First-principles data

PBE+D3(BJ) gives a (010)-oriented surface of AgCuAl2 (No. 8) (8.9 Å film) a calculated electronic band gap of 0.00 eV.
PBE predicts that a (010)-oriented surface of Al6AsP2Sb3 (No. 8) (6.2 Å film) has a calculated electronic band gap of 0.00 eV.
HSE06 gives NaBiZrTiO6 (No. 8) a calculated electronic band gap of 4.40 eV.
SCAN gives Sn3Si3Ge2 (Cm) a calculated electronic band gap of 0.00 eV.
LDA predicts that a (100)-oriented surface of Al2BN3 (No. 36) (4.5 Å film) has a calculated electronic band gap of 1.76 eV.
PBEsol predicts that PtAgCu2 (No. 25) has a calculated electronic band gap of 0.00 eV.
LDA predicts that InGa2AlP4 (Pm) has a calculated electronic band gap of 1.10 eV.
r2SCAN gives a 2D sheet of SnSiS2Se2 a calculated electronic band gap of 0.57 eV.
PBEsol predicts that a 2D sheet of Sn3ZnO4 has a calculated electronic band gap of 2.54 eV.
r²SCAN+rVV10 predicts that InGaS2 (No. 160) has a calculated electronic band gap of 1.34 eV.
PBEsol predicts that the (11-20) surface of GaAlNAs (P3m1) (3.6 Å film) has a calculated electronic band gap of 2.25 eV.
PBE gives a (100)-oriented surface of SrCaH4 (No. 31) (5.6 Å film) a calculated electronic band gap of 3.25 eV.